Computed values

Crystal  Space group  Method  Poisson's ratio (Hill average)  Longitudinal speed of sound in a polycrystal [km/s]  Transverse speed of sound in a polycrystal [km/s]  Elastic Debye temperature [K]
GaCu₂TiLa  I4̄m2  DFT-PBEsol  0.356  4.407  2.085  266.6
Pt5Rh  P-62m  DFT-PBEsol  0.385  4.344  1.880  257.1